erbium silver telluride (ErAgTe2) (P-421m) by PBEsol+U+SOC => magnetization M 0.71 Bohr magnetons per atom
MnAgIn2S4 (I-42m) by HSE06 => magnetization M 0.56 Bohr magnetons per atom
TaMnPt2 intermetallic (I4/mmm), (100) facet, 3.9 Å thin film by HSE06 => magnetization M 1.15 Bohr magnetons per atom
cotunnite-type manganese(II) fluoride by HSEsol (remark: not the ground state) => magnetization M 1.67 Bohr magnetons per atom
MgNi3 intermetallic (P63/mmc) by PBEsol => magnetization M 0.28 Bohr magnetons per atom
HoTl3 intermetallic (Pm-3m) by PBEsol+U => magnetization M 1.03 Bohr magnetons per atom
NpSeO5 (P21/m) by r2SCAN+D3(BJ) => magnetization M 0.14 Bohr magnetons per atom
Cr2MnZnF8 (C2/m), (100) surface, 6.8 Å film by r2SCAN (remark: not the ground state) => magnetization M 1.08 Bohr magnetons per atom
gadolinium lanthanum oxide (GdLa2O3) (P-3m1) by HSEsol => magnetization M 1.18 Bohr magnetons per atom
CrSb3S8 (R-3m) by r2SCAN+rVV10 => magnetization M 0.16 Bohr magnetons per atom
Fe3Si (Fm-3m) by PBEsol => magnetization M 1.18 Bohr magnetons per atom; vs experiment: saturation moment per atom 1.2 μB (DO3, extrapolated to 0 K)
cerium cobalt germanide (CeCo2Ge2) (I4/mmm) by PBEsol (remark: doubtful) => magnetization M 0.09 Bohr magnetons per atom